an O vacancy near the interface of amorphous ZrO2 on amorphous Al2O3 (4.2 Å into the amorphous ZrO2 from interface 1, at a site bonded to 3 Zr) was studied in HISS (remark: one site in one model; shallow levels aren't counted; a nearby site is lower; a lower state of another sort isn't counted; a lower structure may be missing), where its equilibrium charge state for E_F = E_VBM of a-ZrO2 equals 2 e and its stable charge state at the CBM of amorphous ZrO2 equals -2 e.